BaZn₂Si₂O₇ in Cmcm; r2SCAN+U, scaled to measurement; Mn²⁺ emission energy (r2SCAN+U) 1.90 eV
Rb₂NiF₄ in I4/mmm; r²SCAN; density 4.44 g/cc; E_compound − E_competing phases -13 meV per atom; energy of cohesion 4.09 eV atom⁻¹
AsTe3 in C2; r2SCAN+rVV10; calculated energy gap 0.4 eV
Zr₃Nb₂Ge₃ in P6₃/mcm, Heᵢ; r²SCAN; He–host binding energy for a single guest atom -2.12 eV; partial atomic volume of a single added He atom 4.5 Å3; change in the cell's net magnetic moment due to a single helium interstitial 0.00 μB
tetragonal CsPb₂Cl₅; r2SCAN+rVV10; net magnetization 0.0 μ_B/atom
Cu2HgS2 in C2/m; r²SCAN; ΔEf -0.2 eV atom⁻¹
Na₂SnF₆ in P-31m; r²SCAN; V/N 13 Å^3/atom
Zn-ZIF with CH₃ at the 2-position and H at the 4- and 5-positions of the linker; PBE-D3; elastic modulus under isotropic strain 8.52 GPa; static dielectric constant (k value) 2.08; largest included sphere diameter 11.4 Å